DFT results

Al1 B5 Sb6 in Cm by SevenNet-0 (machine-learned potential) (remark: without LO-TO splitting) -> highest zone-center phonon frequency 525 cm⁻¹